First-principles data

At the r2SCAN-D4//ωB97X-D3(BJ) level, the gas-phase dissociation Ir(MeCp)(C2H4) → Ir(C2H4) + MeCp (remark: not checked against measurements) shows a bond strength (BDE, 0 K) of 3.85 eV.